LDA on r2SCAN+rVV10 geometries predicts that a freestanding HfO$_{2}$ membrane with (101) faces and 5 cation layers, derived from the tetragonal P42/nmc polymorph (indexed using lattice constants 3.6 × 3.6 × 5.2 Å, O-to-N exchange, 1 × (3 O out, 2 N in) per face per lateral cell of 45 Å²) (remark: not checked against measurements) has an energy of the crystal that it was cut from relative to the bulk monoclinic (P21/c) phase of 114.6 meV per cation.